We ran HSE12 on MgScAu2 (P4/mmm) and found that its calculated bandgap is 0.00 eV. We ran hybrid DFT (HSE06) on CuPt5 (Amm2, #38) and found that its cell volume per atom is 14.8 Å3/atom.